| Crystal | Space group | System | Method | Result |
|---|---|---|---|---|
| monoclinic PbBrI | #11 | (100) plane strained biaxially by -1% | r²SCAN | theoretical min. direct gap 2.862 eV |
| orthorhombic ZrTiRu$_{2}$N$_{4}$ | #47 | - | HSE06 | theoretical band gap 0.00 eV |